Computed values

## Ta(SeO3)F3 (P3)
r2SCAN+rVV10 results
density: 5.39 g/cm³
energy relative to competing phases: -4 meV/atom
atomization energy per atom: 5.18 eV per atom

## tetragonal LiCuGaAlS4 (I-4)
r2SCAN+rVV10 results
average volume per atom: 18.8 Å³ per atom

## LiAgScInO4 (P21/m)
DFT-r2SCAN results
formation energy from the elements: -2.19 eV per atom

## trigonal Pt7RhO15F (P3_1)
B3LYP results
density: 11.72 g/cm³
energy relative to competing phases: 118 meV/atom

## hexagonal Hf12Pb5B6Bi4 (P-62m)
DFT-r2SCAN results
average volume per atom: 21.6 Å³ per atom

## rhombohedral LuAg3Sb2S6 (R3)
r2SCAN+rVV10 results
computed bandgap: 1.46 eV

## trigonal SrCa2O3 (P-3m1)
DFT-HSE06 results
computed smallest valence-to-conduction band separation at the same k-point: 5.29 eV
computed band gap with SOC: 4.96 eV

## orthorhombic CoBeSi (Pnma)
DFT-r2SCAN results
density: 4.91 g/cm³
atomization energy per atom: 4.59 eV per atom
N(EF): 0.517 per eV per atom

## CaInTe2 (P4/mmm)
r2SCAN+rVV10 results
density: 5.47 g/cm³
energy relative to competing phases: 58 meV/atom
atomization energy per atom: 3.59 eV per atom
N(EF): 0.28 per eV per atom

## Ru2TiSi (Fm-3m), elements: metals
DFT-r2SCAN results
lowest energy change on exchanging the positions of two dissimilar atoms: 1.50 eV

## CaN2 (I4/mmm)
DFT-r2SCAN results
Wulff-shape surface energy Σγ_hkl A_hkl/ΣA_hkl: 0.52 J/m2
percentage area of the main crystallographic form in the equilibrium habit: 74 %
flatness of the minimum-surface-energy crystal shape: 1
particle elongation (Gibbs–Wulff construction): 1.42
energy of formation of a 5 nm nanocrystal: -0.584 eV per atom

## KNb13Bi2 (P4/nmm)
r2SCAN+rVV10 results
net magnetization: 0.00 μB per atom

## NbGaSi (Fdd2), (110) surface
DFT-r2SCAN results
r2SCAN-calculated energy of nondissociative adsorption of H2: -0.45 eV

## tetragonal Zn16PbGe8Si7As32 (P-4)
r2SCANh results
formation energy from the elements: -0.26 eV per atom

## orthorhombic CsAg2VSe3S (Ama2)
G0W0 with spin-orbit coupling results
computed bandgap: 1.93 eV

## trigonal CsAlMo2O8 (P-3m1)
r2SCAN+rVV10 results
density: 3.78 g/cm³
energy relative to competing phases: -4 meV/atom
atomization energy per atom: 5.74 eV per atom

## rhombohedral HfTaB4 (R3m)
DFT-r2SCAN results
bulk modulus B: 278 GPa

## monoclinic Gd2Mo3O12 (C2/c)
DFT-HSE06 results
computed smallest valence-to-conduction band separation at the same k-point: 4.99 eV
density: 5.52 g/cm³
energy relative to competing phases: 28 meV/atom
experiment: Gd2Mo3O12 (phase not stated): density 4.58 g/cm³ (single crystal)

## GdO (P3m1)
r2SCAN+rVV10 results
formation energy from the elements: -3.08 eV per atom

## Ba2Nb2O5N (Pmma)
DFT-r2SCAN results
average volume per atom: 13.8 Å³ per atom

## hexagonal Hf7B10N2 (P-6m2), (0001) face
DFT-PBEsol results
E_vac − EF: 4.04 eV

## orthorhombic Mn7Ni2Al7 (Pmm2)
DFT-r2SCAN results
bulk modulus B: 100 GPa

## PdZnAl4As4 (I-4)
DFT-r2SCAN results
formation energy from the elements: -0.37 eV per atom

## K2NiF4-type Ca2GeO4 (I4/mmm)
DFT-r2SCAN results
density: 4.42 g/cm³
energy relative to competing phases: 99 meV/atom
atomization energy per atom: 5.48 eV per atom
experiment: density 4.42 g/cm³ (K2NiF4 type, 298 K, X-ray density, X-ray powder diffraction)